[r2SCAN+rVV10] InBi [P4/nmm]: density = 9.29 g/cm³, energy above competing phases = 135 meV/atom, cohesive energy = 2.50 eV/atom, states at Fermi level = 0.42 per eV per atom
[DFT-PBEsol] ζ-Ti₄N₃: phonon-limited resistivity at 300 K = 54.3 μΩ cm